r2SCAN predicts that the neutral point defect In_As (next to 2 B) in InB₅P₃As₃ (Cm) (supercell size: 36 atoms) has a density of states within about 0.4 eV of the Fermi energy of 0.030 states/eV per atom.
HSE06+D3(BJ) predicts that the point defect Bi_Nb (site 2 of 2) in W₂Nb₂S₅Te₃ (P3m1) (1 out of 6) has a density of states within about 0.4 eV of the Fermi energy of 0.351 states/eV per atom.
PBEsol+U predicts that MoNbO₅ (P4/nmm) has a density of states within about 0.4 eV of the Fermi energy of 0.302 states/eV per atom.
PBEsol predicts that the neutral point defect V_Ag (site 3 of 3) in CuAg₆ (R3̄m) (supercell size: 28 atoms) has a density of states within about 0.4 eV of the Fermi energy of 0.270 states/eV per atom.
r2SCAN predicts that Zr2NiZn3 (P63/mmc) has a density of states within about 0.4 eV of the Fermi energy of 0.786 states/eV per atom.
HISS predicts that MoTa₂ (C2/m) has a density of states within about 0.4 eV of the Fermi energy of 0.625 states/eV per atom.
HSE12 predicts that the point defect Al_Pt in Pd₂PtBa₄ (I4̄2d) (1 out of 4) has a density of states within about 0.4 eV of the Fermi energy of 0.438 states/eV per atom.
AM05 gives the point defect Ta_Ti (next to 6 Ga, 2 Ti and 4 Zn) in Ga₅Zn₂Ti₅ (C2/m) (x_Ta = 6.67%) a density of states within about 0.4 eV of the Fermi energy of 0.598 states/eV per atom.
PBEsol gives Al₃Cu₂Y (P6/mmm) a density of states within about 0.4 eV of the Fermi energy of 0.278 states/eV per atom.
r2SCAN predicts that the neutral point defect Re_Ta (site 2 of 2) in ReTa₃Se₈ (Imm2) (supercell size: 24 atoms) (remark: doubtful: the average over energy may be far from the value at the Fermi level itself, and can even change the other way) has a density of states within about 0.4 eV of the Fermi energy of 0.146 states/eV per atom.
r2SCAN gives Ti substituting for Mn in ScMnPd6 (P4/mmm) (1 in 4) a density of states within about 0.4 eV of the Fermi energy of 0.710 states/eV per atom, a spin polarisation near the Fermi level of -2.77 %, a net spin magnetic moment per cell of 13.84 Bohr magnetons and a maximum local spin moment of 4.201 Bohr magnetons.
vdW-DF2 predicts that ordered Ta₀.₅Nb₀.₅Mo (Pmmm) has a density of states within about 0.4 eV of the Fermi energy of 0.724 states/eV per atom.
r²SCAN-L gives the point defect Pd_Al in B8 aluminum monophosphide (1 out of 24) a density of states within about 0.4 eV of the Fermi energy of 0.161 states/eV per atom.
r2SCAN predicts that the point defect In_Mg in Ga₂Mg (I4/mmm) (1 out of 9) has a density of states within about 0.4 eV of the Fermi energy of 0.373 states/eV per atom.
HSE06 gives the neutral point defect V_Ca (4-fold site) in Ga₃Cu₈Ca₃ (P1̄) (supercell size: 28 atoms) a density of states within about 0.4 eV of the Fermi energy of 0.336 states/eV per atom.
HISS gives Al₃V₂ (C2/m) a density of states within about 0.4 eV of the Fermi energy of 0.239 states/eV per atom.
optB88-vdW gives the point defect Te_Se (site 2 of 4) in TaHf₂TiSe₈ (P2/m) (1 out of 16) a density of states within about 0.4 eV of the Fermi energy of 0.371 states/eV per atom.
r2SCAN predicts that Al₂Mg₆Ba (P4/mmm) has a density of states within about 0.4 eV of the Fermi energy of 0.405 states/eV per atom.
r2SCAN predicts that the neutral point defect V_N (site 1 of 3) in Zr₅HfN₆ (P6̄m2) (supercell size: 48 atoms) has a density of states within about 0.4 eV of the Fermi energy of 0.276 states/eV per atom.
LDA predicts that AgPdY₂ (Fm3̄m) has a density of states within about 0.4 eV of the Fermi energy of 0.742 states/eV per atom.
PBEsol gives an isolated sheet of PbZrHf₂S₄Te₄ a density of states within about 0.4 eV of the Fermi energy of 0.363 states/eV per atom and a mixing enthalpy ΔH_mix with respect to HfZrS₂Te₂ and HfPbS₂Te₂ in the same 2D structure of -2.770 meV per atom.
r²SCAN+D3(BJ) gives As substituting for S (site 1 of 2) in Zr4S2Se5Te (P3m1) (1 in 6) a density of states within about 0.4 eV of the Fermi energy of 0.192 states/eV per atom.
HSE06 predicts that the neutral point defect V_Sr in Ga₂Ag₃Sr (P6/mmm) (supercell size: 36 atoms) has a density of states within about 0.4 eV of the Fermi energy of 0.364 states/eV per atom.
SCAN predicts that the neutral point defect Nb_Ir (next to 11 Ir and 1 Nb) in Ir₈Nb (I4/mmm) (supercell size: 27 atoms) has a density of states within about 0.4 eV of the Fermi energy of 0.861 states/eV per atom.
AM05 gives the point defect As_Mn in full-Heusler Co₂MnGe (x_As = 25%) a density of states within about 0.4 eV of the Fermi energy of 0.562 states/eV per atom, a spin polarisation near the Fermi level of 4.08 %, a net spin magnetic moment per cell of 18.01 Bohr magnetons and a maximum local spin moment of 3.108 Bohr magnetons.
PBEsol gives Cu₃Ti₅ (P4/mmm) a density of states within about 0.4 eV of the Fermi energy of 0.916 states/eV per atom.
vdW-DF-cx gives HfY₂N₃ (P3̄m1) a density of states within about 0.4 eV of the Fermi energy of 0.186 states/eV per atom.
HSE06 gives Hg₃ZnMg₄F₈ (R3̄m) a density of states within about 0.4 eV of the Fermi energy of 0.077 states/eV per atom.
r²SCAN+SOC predicts that Al₂ScSi (I4̄m2) has a density of states within about 0.4 eV of the Fermi energy of 0.334 states/eV per atom.
PBEsol predicts that the point defect Se_C in MAX-phase GaV₂C (1 out of 8) has a density of states within about 0.4 eV of the Fermi energy of 0.649 states/eV per atom.
r²SCAN+SOC gives the point defect Ga_Au in SnAu₂In₂ (P3̄m1) (1 out of 12) a density of states within about 0.4 eV of the Fermi energy of 0.401 states/eV per atom.
r2SCAN predicts that quadruple perovskite Cu₃Mn₄CeO₁₂ has a density of states within about 0.4 eV of the Fermi energy of 0.341 states/eV per atom, a spin polarisation near the Fermi level of -29.69 % and a maximum local spin moment of 3.131 Bohr magnetons.